Computed values

With HSE06+D3(BJ), we obtain for monoclinic C4H4N8 in No. 14 (P = 6 GPa) an electron band mass of 1.24 m₀.

Calculations on trigonal In2Al6Sb5As3 in No. 156 (-1% isotropic strain within the (0001) plane) with HSE06 yield a calculated direct gap Eg,dir of 0.387 eV and a median optical transition energy E_med of 4.356 eV.

Calculations on rhombohedral Mg4Pt2PdAu in No. 166 with HSE06 yield an electronic DOS in a window of about ±0.2 eV centered on the Fermi energy of 0.285 states/eV per atom.

Calculations on Pt3Te2 in R32 (+1.5% biaxial strain in the (11-20) plane) with r2SCAN yield a volume per atom of 21.6 A^3/atom.

With PBEsol, we obtain for WPt2Cd in P4/mmm an electronic DOS in a window of about ±0.4 eV centered on the Fermi energy of 0.494 states/eV per atom.

Calculations on WB2 in R-3m with r2SCAN+SOC yield a formation enthalpy of -0.34 eV atom⁻¹.

With HSE06, we obtain for trigonal Ba2GeTe3 in No. 164 (same cell size and shape as Ba2SnTe3) a calculated direct gap Eg,dir of 1.850 eV, a Voigt–Reuss–Hill shear modulus of 18.29 GPa, an E_Hill of 44.92 GPa, an elastic stiffness coefficient c11 of 49.15 GPa, an elastic stiffness coefficient c12 of 12.08 GPa and an elastic stiffness coefficient c13 of 19.44 GPa.

With HSE12s, we obtain for tetragonal Mn2GeSe4 in No. 121 a magnetic moment per atom of 0.00 μB per atom.

With r2SCAN, we obtain for WMoRuCu in Pmm2 (at 7.5 GPa) a unit cell dimension a of 2.734 Å, a b-axis length of 4.317 Å, a unit-cell parameter c of 4.697 Å, a density of 13.31 g/cc, a mean nearest-neighbour (NN) spacing of 2.651 Å and a shortest W–neighbor distance in the first coordination shell of 2.683 Å.

With PBEsol+SOC, we obtain for tetragonal UNiP2 in No. 129 an electronic DOS in a window of about ±0.2 eV centered on the Fermi energy of 1.361 states/eV per atom, a maximum site-projected spin moment of 0.911 μB and a magnitude of the largest atomic orbital magnetic moment of 1.199 μB.

Calculations on cubic BeFe2Si in No. 225 with PBEsol+SOC yield an electronic DOS in a window of about ±0.2 eV centered on the Fermi energy of 0.935 states/eV per atom, a maximum site-projected spin moment of 0.556 μB and a magnitude of the largest atomic orbital magnetic moment of 0.027 μB.

With DD-r2SCANH+SOC, we obtain for monoclinic C6H6Se4 in No. 4 a calculated band-gap energy of 2.35 eV.

Calculations on tetragonal Sc2NiIn8 in No. 123 with HSE06 yield a volume per atom of 21.8 A^3/atom.

With PET-MAD-S 1.6 (machine-learned potential), we obtain for monoclinic In2B3P4Sb in No. 8 a formation enthalpy of -0.03 eV atom⁻¹.

Calculations on orthorhombic LaMn2Si2N in No. 65 (ε_[100] = -1%, uniaxial) with PBEsol yield a magnetic moment per atom of 0.00 μB per atom.

Calculations on monoclinic Mg5TaO6 in No. 12 with LAK (remark: doubtful: it includes the strain energy of another functional's geometry) yield a formation enthalpy of -2.43 eV atom⁻¹.